Simulation summary

Q: What does r²SCAN+rVV10 give for PtNb8Se20 (C2/m)?
A: The DOS(EF) (with SOC) is 0.25 per eV per atom.